Relaxed structures from a DFT study of the etch step *ZrCl + HCl(g) → *ZrCl-Cl + H (on 1 O), where Cl is shared with Zr (HCl splitting its H-Cl bond; once the site has reacted with 1 HCl) on bare monoclinic ZrO2(001)

They can include metastable forms, forms that only their symmetry keeps from distorting, and reference structures, such as a clean host or a free molecule. Many lattices were held, and may come from another functional. Learned potentials proposed many of the starting structures, and made any amorphous part.

A slab (2 Cl, 2 H, 64 O and 32 Zr atoms), relaxed in r2SCAN+rVV10 with the first 24 atoms held:
100
Lattice="10.2553 0 0 0 10.4642 0 0 0 25" pbc="T T F"
O 4.068 3.734 6
O 9.196 3.734 6
O 4.068 8.966 6
O 9.196 8.966 6
O 1.314 1.067 6.239
O 6.441 1.067 6.239
O 1.314 6.299 6.239
O 6.441 6.299 6.239
Zr 2.827 5.001 6.896
Zr 7.954 5.001 6.896
Zr 2.827 10.233 6.896
Zr 7.954 10.233 6.896
Zr 0.121 2.426 7.085
Zr 5.249 2.426 7.085
Zr 0.121 7.658 7.085
Zr 5.249 7.658 7.085
O 1.55 3.726 7.686
O 6.678 3.726 7.686
O 1.55 8.959 7.686
O 6.678 8.959 7.686
O 3.697 1.302 7.989
O 8.825 1.302 7.989
O 3.697 6.534 7.989
O 8.825 6.534 7.989
O 3.955 3.994 8.604
O 9.079 3.993 8.602
O 3.962 9.225 8.599
O 9.076 9.226 8.617
O 0.926 1.587 8.972
O 6.058 1.581 8.965
O 0.924 6.819 8.982
O 6.057 6.813 8.974
Zr 2.503 2.832 9.5
Zr 7.62 2.837 9.497
Zr 2.501 8.071 9.49
Zr 7.613 8.076 9.515
Zr 4.814 0.233 9.814
Zr 9.934 0.242 9.812
Zr 4.802 5.468 9.818
Zr 9.932 5.462 9.815
O 1.225 4.171 10.34
O 1.238 9.429 10.316
O 6.341 4.166 10.357
O 6.363 9.419 10.355
O 3.274 1.317 10.727
O 8.389 1.323 10.731
O 3.254 6.558 10.737
O 8.38 6.552 10.757
O 3.624 3.898 11.218
O 8.743 3.894 11.204
O 3.611 9.119 11.208
O 8.74 9.114 11.256
O 5.676 1.073 11.645
O 0.515 1.039 11.662
O 0.482 6.235 11.676
O 5.641 6.292 11.651
Zr 7.215 4.998 12.149
Zr 2.07 10.207 12.126
Zr 2.065 4.967 12.164
Zr 7.233 10.253 12.184
Zr 4.473 2.446 12.485
Zr 9.508 2.422 12.487
Zr 4.356 7.619 12.482
Zr 9.507 7.608 12.509
O 0.827 8.84 12.948
O 5.857 8.991 13.037
O 0.852 3.62 13.053
O 5.967 3.71 13.066
O 2.918 1.281 13.345
O 8.074 1.276 13.367
O 2.861 6.47 13.368
O 7.934 6.53 13.422
O 3.232 3.9 13.891
O 8.349 3.982 13.877
O 3.177 9.17 13.908
O 8.278 9.212 13.977
O 0.184 1.548 14.334
O 5.302 1.594 14.346
O 5.254 6.781 14.309
O 0.106 6.736 14.356
Zr 1.874 2.534 14.702
Zr 1.597 8.023 14.862
Zr 6.686 8.116 14.857
Zr 4.173 0.132 15.025
Zr 6.799 2.938 15.015
Zr 3.959 5.49 15.098
Zr 8.881 5.591 15.13
Zr 9.157 0.259 15.152
O 0.403 9.347 15.672
O 5.328 4.175 15.773
O 5.531 9.4 15.834
O 7.736 1.359 15.949
O 2.787 1.234 15.993
O 2.829 6.873 15.996
O 7.826 6.964 16.03
Cl 0.962 4.356 16.232
O 7.969 4.178 16.415
H 1.472 1.009 17.037
H 7.437 4.531 17.136
Cl 0.257 1.172 17.588

A slab (2 Cl, 2 H, 64 O and 32 Zr atoms), relaxed in r2SCAN+rVV10 with the first 24 atoms held:
100
Lattice="10.2553 0 0 0 10.4642 0 0 0 25" pbc="T T F"
O 4.068 3.734 6
O 9.196 3.734 6
O 4.068 8.966 6
O 9.196 8.966 6
O 1.314 1.067 6.239
O 6.441 1.067 6.239
O 1.314 6.299 6.239
O 6.441 6.299 6.239
Zr 2.827 5.001 6.896
Zr 7.954 5.001 6.896
Zr 2.827 10.233 6.896
Zr 7.954 10.233 6.896
Zr 0.121 2.426 7.085
Zr 5.249 2.426 7.085
Zr 0.121 7.658 7.085
Zr 5.249 7.658 7.085
O 1.55 3.726 7.686
O 6.678 3.726 7.686
O 1.55 8.959 7.686
O 6.678 8.959 7.686
O 3.697 1.302 7.989
O 8.825 1.302 7.989
O 3.697 6.534 7.989
O 8.825 6.534 7.989
O 3.947 3.998 8.618
O 9.08 3.987 8.601
O 3.962 9.225 8.607
O 9.066 9.214 8.613
O 0.95 1.565 8.925
O 6.067 1.569 8.957
O 0.939 6.801 8.978
O 6.062 6.808 8.965
Zr 2.496 2.825 9.503
Zr 7.61 2.843 9.497
Zr 2.499 8.077 9.498
Zr 7.606 8.074 9.524
Zr 4.82 0.235 9.825
Zr 9.941 0.244 9.776
Zr 4.798 5.483 9.824
Zr 9.942 5.456 9.815
O 1.218 9.409 10.325
O 1.197 4.119 10.388
O 6.331 4.176 10.361
O 6.333 9.381 10.413
O 3.294 1.333 10.726
O 8.397 1.318 10.711
O 3.276 6.585 10.746
O 8.408 6.56 10.75
O 3.613 3.917 11.243
O 8.734 3.898 11.191
O 3.6 9.144 11.226
O 8.729 9.127 11.259
O 0.572 1.104 11.533
O 5.698 1.102 11.628
O 5.684 6.357 11.639
O 0.508 6.225 11.673
Zr 7.215 5.004 12.145
Zr 2.055 10.241 12.132
Zr 2.045 4.919 12.212
Zr 7.236 10.277 12.198
Zr 9.539 2.402 12.428
Zr 4.462 2.455 12.503
Zr 4.347 7.626 12.49
Zr 9.541 7.625 12.494
O 0.824 8.881 12.97
O 5.956 3.747 13.072
O 0.827 3.602 13.163
O 5.754 9.166 13.205
O 2.939 1.272 13.349
O 8.121 1.283 13.332
O 2.911 6.414 13.359
O 7.982 6.524 13.421
O 8.365 3.971 13.847
O 3.225 3.821 13.944
O 3.183 9.113 13.888
O 8.302 9.187 13.956
O 0.308 1.322 14.078
O 5.393 1.562 14.287
O 0.164 6.743 14.308
O 5.3 6.763 14.281
Zr 1.827 2.414 14.754
Zr 4.541 10.339 14.831
Zr 1.614 8.044 14.889
Zr 6.836 7.976 14.855
Zr 6.826 2.943 15
Zr 3.972 5.471 15.092
Zr 9.014 5.513 15.096
Zr 9.231 0.267 15.153
O 0.373 9.289 15.74
O 5.379 4.186 15.77
O 3.123 1.027 15.93
O 7.742 1.327 15.885
O 5.736 9.266 15.911
O 7.963 6.863 16.037
O 2.938 6.96 15.97
Cl 1.18 4.559 16.13
O 8.113 4.101 16.376
H 2.671 0.821 16.762
Cl 0.449 1.632 16.944
H 7.716 4.384 17.207

A slab (2 Cl, 2 H, 64 O and 32 Zr atoms), relaxed in r2SCAN+rVV10 with the first 24 atoms held:
100
Lattice="10.2553 0 0 0 10.4642 0 0 0 25" pbc="T T F"
O 4.068 3.734 6
O 9.196 3.734 6
O 4.068 8.966 6
O 9.196 8.966 6
O 1.314 1.067 6.239
O 6.441 1.067 6.239
O 1.314 6.299 6.239
O 6.441 6.299 6.239
Zr 2.827 5.001 6.896
Zr 7.954 5.001 6.896
Zr 2.827 10.233 6.896
Zr 7.954 10.233 6.896
Zr 0.121 2.426 7.085
Zr 5.249 2.426 7.085
Zr 0.121 7.658 7.085
Zr 5.249 7.658 7.085
O 1.55 3.726 7.686
O 6.678 3.726 7.686
O 1.55 8.959 7.686
O 6.678 8.959 7.686
O 3.697 1.302 7.989
O 8.825 1.302 7.989
O 3.697 6.534 7.989
O 8.825 6.534 7.989
O 3.955 3.995 8.606
O 9.086 3.995 8.595
O 3.955 9.224 8.605
O 9.077 9.226 8.614
O 0.929 1.586 8.971
O 6.058 1.582 8.962
O 0.922 6.822 8.985
O 6.051 6.821 8.979
Zr 2.501 2.836 9.503
Zr 7.626 2.839 9.489
Zr 2.494 8.073 9.5
Zr 7.616 8.075 9.512
Zr 4.81 0.237 9.807
Zr 9.935 0.24 9.812
Zr 4.8 5.471 9.821
Zr 9.933 5.463 9.819
O 1.237 4.187 10.337
O 6.36 4.192 10.327
O 1.226 9.417 10.338
O 6.355 9.414 10.351
O 3.275 1.322 10.731
O 8.394 1.326 10.723
O 3.244 6.556 10.748
O 8.378 6.553 10.757
O 3.636 3.902 11.224
O 8.76 3.897 11.184
O 3.596 9.117 11.23
O 8.734 9.115 11.25
O 5.674 1.067 11.623
O 0.526 1.048 11.653
O 0.48 6.245 11.694
O 5.626 6.284 11.672
Zr 7.229 5.005 12.129
Zr 2.063 10.21 12.149
Zr 2.083 4.987 12.166
Zr 7.214 10.246 12.168
Zr 4.483 2.44 12.477
Zr 9.527 2.435 12.471
Zr 4.344 7.616 12.505
Zr 9.499 7.619 12.524
O 0.88 3.617 13.028
O 6.029 3.65 12.99
O 0.787 8.89 13.003
O 5.836 8.998 13.043
O 8.088 1.272 13.345
O 2.929 1.283 13.359
O 2.85 6.477 13.397
O 7.922 6.529 13.421
O 8.39 3.986 13.846
O 3.25 3.921 13.911
O 8.261 9.182 13.939
O 3.152 9.191 13.952
O 0.212 1.543 14.327
O 5.37 1.563 14.309
O 5.213 6.811 14.345
O 0.079 6.791 14.396
Zr 1.878 2.557 14.7
Zr 1.581 8.059 14.919
Zr 6.662 8.122 14.87
Zr 4.192 0.172 15.032
Zr 6.878 2.914 14.952
Zr 9.165 0.217 15.062
Zr 3.958 5.479 15.148
Zr 8.861 5.6 15.138
O 5.469 4.221 15.611
O 0.415 9.436 15.762
O 5.544 9.435 15.846
O 7.864 1.346 15.952
O 2.962 1.441 16.009
O 2.788 6.879 16.018
O 7.799 6.973 16.039
Cl 0.77 4.308 16.187
O 7.976 4.161 16.406
H 7.36 4.519 17.057
H 3.381 2.624 17.203
Cl 3.537 3.739 17.912

A slab (2 Cl, 2 H, 64 O and 32 Zr atoms), relaxed in r2SCAN+rVV10 with the first 24 atoms held:
100
Lattice="10.2553 0 0 0 10.4642 0 0 0 25" pbc="T T F"
O 4.068 3.734 6
O 9.196 3.734 6
O 4.068 8.966 6
O 9.196 8.966 6
O 1.314 1.067 6.239
O 6.441 1.067 6.239
O 1.314 6.299 6.239
O 6.441 6.299 6.239
Zr 2.827 5.001 6.896
Zr 7.954 5.001 6.896
Zr 2.827 10.233 6.896
Zr 7.954 10.233 6.896
Zr 0.121 2.426 7.085
Zr 5.249 2.426 7.085
Zr 0.121 7.658 7.085
Zr 5.249 7.658 7.085
O 1.55 3.726 7.686
O 6.678 3.726 7.686
O 1.55 8.959 7.686
O 6.678 8.959 7.686
O 3.697 1.302 7.989
O 8.825 1.302 7.989
O 3.697 6.534 7.989
O 8.825 6.534 7.989
O 3.955 3.995 8.606
O 9.081 3.995 8.603
O 3.957 9.224 8.603
O 9.076 9.226 8.614
O 0.93 1.584 8.97
O 6.061 1.579 8.958
O 0.923 6.819 8.984
O 6.057 6.813 8.974
Zr 2.501 2.834 9.502
Zr 7.622 2.837 9.495
Zr 2.496 8.072 9.497
Zr 7.616 8.073 9.512
Zr 4.812 0.237 9.806
Zr 9.935 0.241 9.811
Zr 4.803 5.47 9.82
Zr 9.935 5.463 9.821
O 1.23 4.178 10.344
O 1.227 9.416 10.337
O 6.348 4.175 10.35
O 6.352 9.408 10.356
O 3.279 1.321 10.722
O 8.396 1.325 10.72
O 3.254 6.56 10.741
O 8.382 6.552 10.758
O 3.632 3.904 11.222
O 8.754 3.898 11.202
O 3.6 9.122 11.222
O 8.735 9.114 11.249
O 5.686 1.083 11.62
O 0.529 1.053 11.654
O 0.486 6.249 11.691
O 5.642 6.301 11.66
Zr 7.227 5.008 12.141
Zr 2.068 10.215 12.141
Zr 2.077 4.978 12.17
Zr 7.219 10.248 12.168
Zr 9.534 2.436 12.483
Zr 4.493 2.453 12.476
Zr 4.351 7.622 12.493
Zr 9.509 7.622 12.521
O 5.997 3.702 13.045
O 0.791 8.896 13.003
O 0.871 3.626 13.05
O 5.826 9.021 13.059
O 2.945 1.285 13.337
O 8.105 1.256 13.34
O 2.863 6.476 13.38
O 7.943 6.526 13.425
O 3.247 3.915 13.903
O 8.371 3.982 13.876
O 3.155 9.182 13.936
O 8.266 9.181 13.938
O 0.214 1.551 14.346
O 5.373 1.579 14.31
O 5.238 6.797 14.324
O 0.102 6.785 14.392
Zr 1.907 2.528 14.713
Zr 1.573 8.081 14.92
Zr 6.687 8.105 14.864
Zr 4.228 0.138 15.005
Zr 6.829 2.952 15.001
Zr 9.147 0.237 15.067
Zr 3.948 5.502 15.121
Zr 8.893 5.591 15.141
O 5.381 4.209 15.708
O 0.391 9.439 15.759
O 5.573 9.413 15.847
O 7.839 1.375 15.945
O 2.943 1.336 15.977
O 2.796 6.894 16.005
O 7.833 6.966 16.034
Cl 0.882 4.306 16.23
O 7.965 4.19 16.421
H 7.406 4.543 17.122
H 3.33 2.271 17.424
Cl 3.582 3.173 18.344
